With PBEsol ΔSCF on r2SCAN geometries, we obtain for Nb on Zr's site next to Si on Zr's site in monoclinic ZrO2 in P21/c (charge +1, atom: Nb with 7 O at 1.93 to 2.26 Å, part of the defect) (remark: such values missed their lab check, which had only other elements) a core-level Nb 3d binding-energy shift (relative to Nb on Zr's site at charge +1) of -0.32 eV.